DFT results

Ta3Nb2Si4C (Imm2) / DFT-r2SCAN (remark: doubtful: it includes the strain energy of another functional's geometry) / energy of mixing from Ta3Nb2C5 and Ta3Nb2Si5 in the Immm structure: 124.4 meV/atom
Ta₃Nb₂Si₂C₃ (Imm2) / PET-MAD-S 1.6 (machine-learned potential) (remark: doubtful: the cell and its end members may not have kept one structure) / energy of mixing from Ta3Nb2C5 and Ta3Nb2Si5 in the Immm structure: 230.1 meV/atom